Simulation summary

the Ti-Al-Bi compound Ti$_4$Al$_2$Bi (I4/mmm) was studied in r2SCAN meta-GGA, where its density equals 6.02 g/cm³, its energy above competing phases equals 23 meV/atom, its cohesive energy equals 4.37 eV/atom and its states at Fermi level equals 0.73 per eV per atom.
Within r2SCAN meta-GGA, HfP$_2$ (hafnium diphosphide) (Pnma) is found to have a shear modulus of 94 GPa and a Young's modulus of 229 GPa.
Within r2SCAN meta-GGA, the (10$\bar{1}$1) facet of ZrNbC$_2$ (zirconium niobium carbide) (P6$_3$/mmc) is found to have a surface energy of 2.57 J/m2.
YHfZrO5Cl (P21/c) was studied in r2SCAN+rVV10, where its energy of formation equals -3.70 eV/atom.
ScZrFe2GeSi (Pmma) was studied in r2SCAN meta-GGA, where its largest atomic moment equals 2.72 μB, its magnetisation equals 0.59 T, its size of the spin polarisation at Fermi level equals 23 % and its lead of parallel spins over the best other order equals 28 meV per magnetic atom.
The (012) surface of Pd13Si2 (P-1) was studied in r2SCAN meta-GGA, where its surface energy equals 1.51 J/m2.
Within HSE06 hybrid DFT, ordered Ba$_{1.5}$Sr$_{1.5}$LuIrO$_6$ (R32) is found to have a computed band gap of 3.55 eV.
Within r2SCAN meta-GGA, the (010) surface of AgBi2SbO4(TeO3)2 (P-1) is found to have a surface energy of 0.35 J/m2.